Computed values

C16H12Cl2O2S in P-1, #2 was studied in r2SCAN+rVV10, where its electron m* at 17° relative to the a–b plane normal equals 5.6 mₑ, its me* at 19° from [1−10] equals 14 mₑ and its me* at 9° from [110] equals 34 mₑ. Within DFT (r2SCAN), Na4P2S6 in C2/m, #12 is found to have an electron m* at 30° relative to the a–b plane normal of 0.51 mₑ, an electron effective mass me* along the b direction of 0.55 mₑ and an electron effective mass me* at 30° from a of 2.0 mₑ. Ag2BaSe4Sn in Ama2, #40 was studied in r2SCAN+rVV10, where its me*[001] equals 0.13 mₑ, its me* along a equals 0.25 mₑ and its electron effective mass me* along the b direction equals 0.31 mₑ. Within DFT (r2SCAN), C3N6Sc2 in R-3c, #167 is found to have an electron mass m* in the basal (ab) plane of 4.9 mₑ and a me*[001] of 1.0 mₑ.